- FeCoNiGe (space group Pmn2₁, No. 31): r²SCAN calculated density 8.74 g/cc, E_compound − E_competing phases 124 meV atom⁻¹, cohesive energy 4.60 eV/atom, density of states at the Fermi level 0.41 per eV per atom
- BiMnF8 (space group C2/m): r²SCAN+U calculated density 4.95 g/cc, E_compound − E_competing phases 77 meV atom⁻¹